First-principles data

HSE06 predicts that a Zr–Li defect pair (Zr_Si–Li_i) in low quartz (silica) (total magnetization (μB): 1 for q = 0, 0 for q = -1) has a generalized coordinate change ΔQ, charge states 0/-1 of 10.55 amu^½ Å and a maximum atomic displacement between charge states 0 and -1 of 1.58 Å.

r²SCAN gives a Ga atom (neighbours O at 1.84, 1.86, 1.86 and 1.89 Å; nearest metal Ga at 3.22 Å; 2.24 Å from the defect) at interstitial H (charge +1; as a hydroxyl; nearest metals Ga at 2.2 Å, Ga at 2.4 Å, Ga at 2.5 Å, In at 2.9 Å and Ga at 3.3 Å) in non-crystalline In-Ga oxide of metal composition In:Ga = 1:2 (remark: such values missed their lab check; a learned potential made the glass) a nuclear quadrupole coupling constant C_Q of ⁷¹Ga of 17.2 MHz and a quadrupolar asymmetry parameter ηQ of 0.22.